First-principles data

optB86b-vdW run on 6-layer WS2 slab with layer registry AbA BcB CaC AbA CaC BcB, anions in capitals, sites lettered from the bottom, anions in capitals (remark: not checked against measurements) finished: lattice const. (fixed to the 1L value) = 3.168 Å, electrostatic potential step Δφ across the slab (vacuum above minus below) = -57.6 mV, 2D polarization Pz (+z upward, normal to the layers) = -0.510 pC/m
DFT-r2SCAN run on Au at the [001] Σ13 (320) symmetric tilt grain boundary in fcc Cu, substituting for Cu 1.3 Å from the boundary plane, one solute atom per 0.69 nm² (remark: this method missed its lab check) finished: segregation energy relative to a substitutional site in bulk Cu (negative = favorable segregation) = -0.20 eV
r2SCAN on HSE06 geometries run on zinc-blende InP [F-43m], P on In's site next to Si on In's site, charge +2, spin 1/2, about Cs symmetry, nucleus: In with 4 P at 2.54 to 2.62 Å, 2.62 Å from the atom with the most spin, mean of 2 alike finished: Voronoi spin population of the atom = 0.002 electrons
r2SCAN+rVV10//rev-vdW-DF2 run on dissociation of adsorbed CH3CH(CH3)OH into adsorbed CH3CH(CH3)O and H on Cl-precovered Ir(111) (7.8 Cl atoms per nm²), 1.03 nm² cell (remark: the same calculation in rev-vdW-DF2 missed its lab check on clean surfaces' barriers; the layer rearranges into a higher form than its reference, and a lower one may exist; the barrier may be too high, as the path starts above the reactants' lowest state; the search may have missed a lower arrangement of the layer) finished: activation barrier relative to the adsorbed reactant = 1.49 eV